{"formula": "YSc4N5", "sg": "#139", "case": "hafnium on the yttrium site, 1 in 5", "xc": "r²SCAN", "mean density of states in a window of roughly ±0.4 eV centred on E_F [states/eV per atom]": 0.072}
{"formula": "Mn2HgSn", "sg": "#47", "xc": "LDA", "mean density of states in a window of roughly ±0.4 eV centred on E_F [states/eV per atom]": 0.731, "highest spin moment of any atom [μ_B]": 3.538}
{"formula": "Ti2AlN MAX phase", "xc": "optB88-vdW", "mean density of states in a window of roughly ±0.4 eV centred on E_F [states/eV per atom]": 0.465}
{"formula": "Heusler FeCo2In", "sg": "#225", "xc": "GGA-PBEsol", "remark": "doubtful: the average over energy may be far from the value at the Fermi level itself, and can even change the other way", "mean density of states in a window of roughly ±0.4 eV centred on E_F [states/eV per atom]": 0.597, "spin polarization near the Fermi level [%]": -29.69}
{"formula": "Hf3ZrN4", "sg": "#221", "xc": "revTPSS", "mean density of states in a window of roughly ±0.4 eV centred on E_F [states/eV per atom]": 0.312, "ΔE_mix vs. Fm-3m ZrN and Fm-3m HfN [meV atom⁻¹]": 2.951}
{"formula": "Sr3Ca3Au2Hg2", "sg": "#38", "xc": "GGA-PBEsol", "mean density of states in a window of roughly ±0.4 eV centred on E_F [states/eV per atom]": 0.667}
{"formula": "MgCuSb", "sg": "#119", "case": "under -1.5% of biaxial strain in the (001) plane", "xc": "GGA-PBEsol", "mean density of states in a window of roughly ±0.4 eV centred on E_F [states/eV per atom]": 0.137}
{"formula": "VTaNbC3", "sg": "#156", "xc": "rVV10", "mean density of states in a window of roughly ±0.4 eV centred on E_F [states/eV per atom]": 0.449}
{"formula": "Ti3Mo5N8", "sg": "#25", "case": "hydrogen on the nitrogen site (site 4 of 4), 6.25% H", "xc": "r²SCAN", "mean density of states in a window of roughly ±0.4 eV centred on E_F [states/eV per atom]": 0.344}
{"formula": "Ti5CN4", "sg": "C2/m", "xc": "r²SCAN", "mean density of states in a window of roughly ±0.4 eV centred on E_F [states/eV per atom]": 0.344}
{"formula": "CaScPt4", "sg": "#216", "case": "neutral scandium-on-calcium antisite defect, 24-atom cell", "xc": "r²SCAN", "mean density of states in a window of roughly ±0.4 eV centred on E_F [states/eV per atom]": 0.612}
{"formula": "fluorite-type cobalt disilicide", "sg": "#225", "case": "platinum on the cobalt site, 1 in 8", "xc": "GGA-PBE", "mean density of states in a window of roughly ±0.4 eV centred on E_F [states/eV per atom]": 0.303}
{"formula": "Ti2ZnSi", "sg": "#47", "xc": "r²SCAN", "mean density of states in a window of roughly ±0.4 eV centred on E_F [states/eV per atom]": 0.686}
{"formula": "C54 titanium disilicide", "sg": "#70", "xc": "GGA-PBE", "mean density of states in a window of roughly ±0.4 eV centred on E_F [states/eV per atom]": 0.369}
{"formula": "Sr2Fe4P3Br3", "sg": "#38", "xc": "LDA", "mean density of states in a window of roughly ±0.4 eV centred on E_F [states/eV per atom]": 0.727, "spin polarization near the Fermi level [%]": -25.70, "highest spin moment of any atom [μ_B]": 2.075}
{"formula": "LuFe2", "sg": "#227", "case": "neutral lutetium-on-iron antisite defect, 24-atom cell", "xc": "GGA-PBEsol", "mean density of states in a window of roughly ±0.4 eV centred on E_F [states/eV per atom]": 0.946, "spin polarization near the Fermi level [%]": -6.20, "cell spin magnetic moment [μ_B]": 18.99, "highest spin moment of any atom [μ_B]": 1.662}
{"formula": "Pt2Al3", "sg": "#164", "case": "neutral platinum-on-aluminum antisite defect (6-fold site), under -0.8% of biaxial strain in the (0001) plane, 45-atom cell", "xc": "r²SCAN", "mean density of states in a window of roughly ±0.4 eV centred on E_F [states/eV per atom]": 0.215}
{"formula": "CuZnO2", "sg": "#51", "case": "neutral copper-on-zinc antisite defect, 32-atom cell", "xc": "GGA-PBEsol", "mean density of states in a window of roughly ±0.4 eV centred on E_F [states/eV per atom]": 0.329}
{"formula": "Eu3Zn6As4P2", "sg": "#12", "xc": "GGA-PBEsol", "remark": "doubtful", "mean density of states in a window of roughly ±0.4 eV centred on E_F [states/eV per atom]": 0.541, "spin polarization near the Fermi level [%]": 75.20}
{"formula": "AgCu3Ni2Sn2", "sg": "#6", "case": "neutral silver-on-tin antisite defect (site 1 of 2), 32-atom cell", "xc": "r²SCAN", "mean density of states in a window of roughly ±0.4 eV centred on E_F [states/eV per atom]": 0.428}
{"formula": "Nb3Al5", "sg": "#47", "xc": "GGA-PBEsol", "mean density of states in a window of roughly ±0.4 eV centred on E_F [states/eV per atom]": 0.519}
{"formula": "HfTaSe4", "sg": "#164", "case": "arsenic on the selenium site (next to 3 Hf), 1 in 16", "xc": "optB88-vdW", "mean density of states in a window of roughly ±0.4 eV centred on E_F [states/eV per atom]": 0.380}
{"formula": "Sn2Si3C2Ge3", "sg": "#1", "xc": "GGA-PBE", "mean density of states in a window of roughly ±0.4 eV centred on E_F [states/eV per atom]": 0.120}
{"formula": "ZnPb", "sg": "#221", "case": "neutral zinc monovacancy, 32-atom cell", "xc": "r²SCAN", "remark": "doubtful", "mean density of states in a window of roughly ±0.4 eV centred on E_F [states/eV per atom]": 0.437}